* step MoBr$_4$* + H* → MoBr$_3$* + HBr* on tetragonal MoSi$_2$(110) terminated by Mo/Si: r2SCAN+rVV10//rev-vdW-DF2 (remark: the same calculation in rev-vdW-DF2 missed its lab check; the saddle is only one stage's, and another may be higher; DFT didn't follow the whole path; the saddle is mainly another motion than the bond's breaking) reaction barrier referenced to the separately adsorbed reactants 1.99 eV
* near-interface V_S–F defect in an a-SiO$_2$/ML MoS$_2$ stack, 1.5 Å from interface 1, on the MoS$_2$ monolayer side: r2SCAN+rVV10 (remark: one site in one model; a broken-symmetry spin state; includes a wider rearrangement of the stack; not checked against measurements) binding energy (positive if bound) relative to interstitial F 0.3 Å into the amorphous SiO2 (Fermi level at the CBM of monolayer MoS2) 0.18 eV
* unsupported 7-cation-layer HfO$_2$ (112) slab cleaved from the tetragonal P42/nmc phase, Miller indices referred to a 3.6 × 3.6 × 5.2 Å cell, clean surface: one-shot HSE06 on r2SCAN+rVV10 orbitals and geometries (remark: not checked against measurements; the k-mesh can miss a band edge) mean ionization potential (IP) of the top and bottom surfaces 7.42 eV, electron affinity averaged over both surfaces 1.83 eV
* (2×2)-O_hcp/Ru(0001) at θ_O = 0.25, Br atom (bonded to Ti) of intact adsorbed TiBr4, adsorbed at an areal density of 0.99/nm²: PBEsol ΔSCF on r2SCAN+rVV10 geometries (remark: its lab check passed, but had no case like this; partly dissociated, with a bond stretched by over 18%; at best metastable, as a reacted form is lower; a bond of the surface opens) Br 3d5/2 binding energy (referenced to the Fermi level, calibrated to one measured line) 68.39 eV
* a shorted capacitor of polar (Pca21) ZrO2 (001) between Mo(110) electrodes, 8 cation planes thick, bcc Mo strained to fit the film, abrupt single-domain model, polarization counted from cubic fluorite, with 1 O added for each outermost cation at its top interface, polarized toward the top interface: r2SCAN+rVV10 (remark: not checked against measurements) change in the top electron barrier on going from the stoichiometric to the off-stoichiometric interface 0.02 eV
* monoclinic ZrO2 (space group P21/c), Ta on Zr's site, net spin 0 μB at charge +1 and 1 μB at charge 0: DD-r2SCAN (remark: the host also self-traps holes; such values missed their lab check) vertical emission energy for radiative hole capture at charge state 0 4.06 eV, vertical hole photoionization energy of the defect in charge state +1 5.76 eV
* w-aluminum nitride, substitutional Be impurity at the Al site complexed with a substitutional Ca impurity at the Al site (BeAl–CaAl), lowest-energy structure taken separately for each charge: DD-r2SCAN (remark: not checked against measurements) P$_{min}$ (q = 0), lowest principal value of the elastic dipole tensor P$_{ij}$ (P > 0 for expansion) -0.5 eV, intermediate principal elastic dipole component, charge 0 (sign convention: positive = expansive) 8.5 eV, P$_1$ in the 0 charge state (elastic dipole principal values ordered P$_1$ ≥ P$_2$ ≥ P$_3$, positive for dilatation of the crystal) 17.1 eV
* otherwise H-covered diamond(110) surface, reaction NH2* → NH* + H* (decomposition of an adsorbed fragment; the group's H moves to a surface C atom that is bonded to its site) at two bonded surface atoms (C-NH2 and bare C), in-plane supercell area of 1.07 nm²: r2SCAN+rVV10 zero-point vibrational energy correction to the activation barrier -0.16 eV, zero-point correction to the reaction energy -0.03 eV
* single W adatom on α-cristobalite SiO2(101) with 4.9 Si-H per nm², unreacted with the surface: DFT-PBEsol (remark: the same calculation in r2SCAN+rVV10 missed its lab check; rests on an intact structure that is metastable against reacting with the surface) E$_b$ = E$_{slab}$ + E$_{atom}$ − E$_{slab}$+atom 0.50 eV
* Si-N bond cleavage in Si(NHSiH$_3$)$_2$(OH)-NHSiH$_3$ (silicon nitride cluster model) by H$_2$O$_2$ in water, O-O bond of H$_2$O$_2$ retained, explicit solvation by 3 further H2O, 1 mol dm⁻³ etchant, by an associative mechanism: ωB97M-V/C-PCM//B3LYP-D4 (remark: this method missed its lab check; ωB97M-V's Si-N barriers are far below those from measured etch rates) Gibbs free energy of activation ΔG‡ at 25 °C for the greatest climb from the reactants or any previously reached minimum 96.5 kJ mol⁻¹, log10(k$_{Eyring}$/s⁻¹) per bond at 25 °C with 1 mol/L etchant -4.1
* cubic SrTiO$_3$ (Pm-3m) with Ta at 12.5% of the Ti positions and a dopant density of 2.1 × 10²¹ /cm³, neutral dopants in a periodic supercell, undoped r2SCAN lattice parameters: DFT (r2SCAN) (remark: not checked against measurements; forms that distort the whole host were lower) average relative lattice constant change expected on relaxing the supercell 0.481 %, linear lattice strain per unit dopant concentration 2.29 Å3, calculated change in E$_g$ due only to the lattice strain from the dopants -0.032 eV
* silicon carbodiimide nitride (space group Aea2, No. 41), substitutional Cr impurity at the C site (CrC), μ$_i$ = μ$_i$(pure element) for every species: r2SCAN with HSE06 band edges (remark: not converged with the cell's size; not checked against measurements) defect formation energy at mid-gap 2.35 eV, defect charge state q (E$_F$ at midgap) 0.00 e
* cubic ZnS (F-43m) with Br at 6.25% of the S positions and a dopant density of 1.6 × 10²¹ /cm³, regularly spaced neutral dopants, constrained to the pristine r2SCAN cell, no SO coupling: LAK on r2SCAN geometries (remark: not checked against measurements) number of free electrons per dopant atom 1
* corundum (aluminum oxide), substitutional C impurity at the Al site complexed with a substitutional Si impurity at the Al site (CAl–SiAl), charge +1, spin 1/2, about C3 symmetry, nucleus: Si with 6 O at 1.77 to 1.87 Å, part of the defect, 3.58 Å from the atom with the most spin: hybrid DFT (HSE06) Voronoi spin population of the atom 0.000 electrons
* antipolar orthorhombic (Pbca) ZrO$_2$ doped with 12.5 cat.% Ga, charge-compensated by oxygen vacancies on 3.12% of the O sites, lattice-matched to the polar phase's (001) plane under -2% biaxial strain, own minimum-energy orientation, cation disorder from a single Zr$_{28}$Ga$_4$O$_{62}$ SQS: DFT-PBEsol (remark: not checked against measurements) shortest cell edge in the pseudocubic setting 4.936 Å, intermediate pseudocubic lattice parameter 5.144 Å, maximum pseudocubic lattice parameter 5.203 Å
* CO-precovered Rh(111) (9.9 CO per nm²) with adsorbed NO, in-plane cell area 1.01 nm²: rev-vdW-DF2 nearest surface Rh distance from adsorbate N 2.06 Å, d(N–O) in the adsorbate 1.20 Å
* a Si vacancy near the interface of SiO2 on the polar faces of 4H-SiC (model 3), 0.6 Å into the 4H-SiC from interface 1, the Si face, (0001), of 4H-SiC against SiO2, at a site bonded to 3 C + 1 O, Fermi level at the VBM of 4H-SiC, against Si: HISS (remark: one site in one model; the defect moves or rebonds away from this site; includes a wider rearrangement of the stack; its rebonding leaves an atom further out short of a bond; not checked against measurements) formation energy of the defect with charge q = +2 3.89 eV
* a shorted capacitor of wurtzite Al0.67Sc0.33N (0001) between Pt(111) electrodes, 8 cation planes thick, ordered alloy with zigzag chains of the rarer cation, fcc Pt strained to fit the film, abrupt single-domain model, polarized from bottom to top, with one N vacancy in the layer of cation plane 3 from the bottom, one per 55 Å², neutral cell, planes counted from the interface that the polarization points away from: r2SCAN+rVV10 (remark: not checked against measurements) defect-induced Δ(E$_{band}$ − E$_F$) in cation plane 7 -0.16 eV, defect-induced Δ(E$_{band}$ − E$_F$) in cation plane 8 -0.07 eV
* substitutional Mo at the Co site 3.8 Å below the Co/Si-terminated CoSi$_2$(110) surface: RPBE on rescaled rev-vdW-DF2 geometries (remark: the same calculation in rev-vdW-DF2 missed its lab check on pure metals; metastable, as the impurity lies lower away from the site) reaction energy for substituting Mo for Co, consuming solid Mo and forming ferromagnetic solid Co 2.00 eV
* silicon carbide (space group F-43m, No. 216), N_Si at the C-core Lomer edge dislocation, Burgers vector 1/2⟨110⟩, line along ⟨110⟩, glide plane (001), core structure: 5/7 ring, one defect per 12.3 Å of line: HSE06 on r2SCAN geometries (remark: not checked against measurements; the crystal between the cell's cores is strongly sheared) most stable charge state at the dislocation core with the Fermi level at mid-gap 1 e, lowest-formation-energy charge state in the bulk crystal, E$_F$ at midgap 1 e, (+1/0) transition level above the bulk valence band maximum for the defect at the dislocation core 1.74 eV, (+1/0) transition level above the bulk valence band maximum for the defect in bulk material 1.86 eV, (0/-1) transition level above the bulk valence band maximum for the defect in bulk material 2.19 eV
* gaseous CF3COOH, name: trifluoroacetic acid: binary-encounter-Bethe (BEB) theory on G0W0 levels//ωB97X-D3(BJ) (remark: not checked against measurements) electron impact energy at maximum σ$_{ion}$ 110 eV
* MoP(PF$_3$)$_4$ adsorbate on the mixed molybdenum/nitrogen termination of beta-Mo$_2$N(001): rev-vdW-DF2 (remark: a pose with a barely broken bond is lower; some starts fell apart, so it may be short-lived) net adsorbate charge (Bader partitioning of the electron density) -1.27 e, work function change upon adsorption at one adsorbate per 1.62 nm² 0.69 eV, highest unscaled harmonic adsorbate frequency ω$_{max}$ 855 1/cm
* clean Ir(111), ordered monolayer of the carboxylic acid C13H26O2 (R-COOH → RCOO* + ½ H2, R = dodecyl), packing density 4.49 molecules/nm², 2 per supercell: BEEF-vdW on rev-vdW-DF2 geometries (remark: not checked against measurements) Φ$_{bare}$ 5.72 eV
* an O vacancy near the interface of amorphous La2O3 on amorphous HfO2, 2.3 Å into the amorphous La2O3 from interface 1, at a site bonded to 4 La: hybrid DFT (HSE06) (remark: one site in one model; the glass itself may hold the carrier; this method missed its lab check) 0/-1 CTL referenced to the VBM of amorphous La$_2$O$_3$ 4.07 eV, (0/-1) charge transition level below the CBM of amorphous La$_2$O$_3$ 0.65 eV, 0/-1 CTL referenced to the VBM of amorphous HfO$_2$ 4.77 eV, (0/-1) charge transition level below the CBM of amorphous HfO$_2$ 0.79 eV